Simulation summary

[r2SCAN+rVV10 with independent particles and HSE06's gap, at 589 nm] RbHf2AsS3 in No. 8, gap: HSE06, wavelength: 589, thickness: 500: refractive index at a wavelength of 589 nm = 4.00, birefringence Δn at 589 nm = 1.760
[r2SCAN with independent particles and HSE06's gap, at 589 nm] Rb2Na2ZnP2 in No. 166, gap: HSE06, wavelength: 589, thickness: 500: refractive index at a wavelength of 589 nm = 2.67, birefringence Δn at 589 nm = 0.599
[PBE+D3 with independent particles and HSE06's gap, at 589 nm] antimony selenoiodide (SbSeI) in No. 62, gap: HSE06, wavelength: 589, thickness: 100: refractive index at a wavelength of 589 nm = 4.44, birefringence Δn at 589 nm = 0.819